Simulation summary

Calculations on P on Al's site in alpha-Al2O3 in R-3c (charge -1, spin 1/2, about C3 symmetry, nucleus: Al with 6 O at 1.84 to 1.98 Å, 3.19 Å from the atom with the most spin, mean of 3 alike) with HSE06 hybrid DFT yield a quadrupole coupling constant CQ(²⁷Al) of -3.96 MHz, a η of 0.35 and an integrated spin magnetization in the atom's Voronoi volume of 0.000 electrons.
With DD-PBE0 on HSE06 geometries, we obtain for a nitrogen–aluminum divacancy (VN–VAl) in wurtzite AlN in P6₃mc (charge +3, spin 3/2, about Cs symmetry, nucleus: Al with 4 N at 1.87 to 1.89 Å, 1.89 Å from the atom with the most spin, mean of 2 alike, the lower in isotropic coupling's size of 2 such) (remark: a state with opposed spins is lower; the ground state is unsure) a quadrupole coupling constant CQ(²⁷Al) of 3.24 MHz and an integrated spin magnetization in the atom's Voronoi volume of 0.001 electrons.